With scalar-relativistic ωB97M-V, we obtain for an isolated pair of neutral Zn and Br atoms (lowest electronic state found, relative to the separate atoms) (remark: not checked against measurements) a potential energy of interaction with the atoms 0.25 Å apart of 10657.7 eV, a potential energy of interaction with the atoms 0.3 Å apart of 6990.5 eV, a potential energy of interaction with the atoms 0.35 Å apart of 4620.2 eV, a potential energy of interaction with the atoms 0.4 Å apart of 3195.2 eV, a potential energy of interaction with the atoms 0.45 Å apart of 2297.6 eV and a potential energy of interaction with the atoms 0.5 Å apart of 1674.6 eV.
Calculations on an isolated He⁰–Ga⁰ atom pair (zero of energy at infinitely separated atoms, lowest electronic state obtained) with scalar-relativistic PBE0 (remark: not checked against measurements) yield a potential energy of interaction with the atoms 0.07 Å apart of 7600.2 eV, a potential energy of interaction with the atoms 0.1 Å apart of 4460.8 eV, a potential energy of interaction with the atoms 0.125 Å apart of 3119.8 eV, a potential energy of interaction with the atoms 0.15 Å apart of 2281.1 eV, a potential energy of interaction with the atoms 0.2 Å apart of 1313.1 eV and a potential energy of interaction with the atoms 0.25 Å apart of 806.8 eV.
Calculations on an isolated Br⁰–Pb⁰ atom pair (zero of energy at infinitely separated atoms, lowest electronic state obtained) with scalar-relativistic r2SCAN (remark: not checked against measurements) yield a potential energy of interaction with the atoms 0.8 Å apart of 655.9 eV, a potential energy of interaction with the atoms 0.9 Å apart of 404.8 eV and a potential energy of interaction with the atoms 1 Å apart of 254.2 eV.
Calculations on the Be + Be system (two neutral atoms in free space) (zero of energy at infinitely separated atoms, lowest electronic state obtained) with scalar-relativistic ωB97M-V (remark: not checked against measurements) yield a potential energy of interaction with the atoms 1.2 Å apart of 6.717 eV, a potential energy of interaction with the atoms 1.3 Å apart of 4.943 eV, a potential energy of interaction with the atoms 1.4 Å apart of 3.705 eV, a potential energy of interaction with the atoms 1.5 Å apart of 2.824 eV, a potential energy of interaction with the atoms 1.6 Å apart of 2.038 eV and a potential energy of interaction with the atoms 1.8 Å apart of 1.067 eV.